Simulation summary

Task: estimate the HSE06 result for ordered Hf0.5Ti0.5Ag5 in I4/mmm.
Answer: calculated VBM–CBM gap 0.0 eV

Task: estimate the r²SCAN+D3(BJ) result for a neutral Hf antisite on the Sr site in SrHfO3 (strontium hafnium oxide) in R-3c (40-atom simulation cell, with respect to the elemental phases).
Answer: defect formation enthalpy ΔH_f 4.9 eV

Q: What does r2SCAN give for neutral interstitial C in GaBa in I4/mmm (supercell of 64 atoms)?
A: The maximum host-atom displacement Δr_max is 0.151 Å.

Q: What does PBEsol give for Ti4Cu3Ag3 in Amm2 (remark: not the ground state)?
A: The ΔE_f is 0.0 eV/atom.

Task: estimate the r²SCAN+D3(BJ) result for Cu substituting for Zn in Ag2ZnSiS4 in Pc (1 in 4).
Answer: total spin magnetic moment of the cell 1 μB and maximum atom-resolved spin moment 0.293 μB

Q: What does SevenNet-0 (machine-learned potential) give for Hf3MnPd2 in P4mm?
A: The V/N is 18 Å³ per atom.

Task: estimate the AM05 result for a sheet of CaMgP2Se6.
Answer: ionisation energy 6.2 eV

Task: estimate the HSE12 result for a sheet of Sn2PtS6 in C2/m (1 layer).
Answer: E_vac − E_CBM 4.4 eV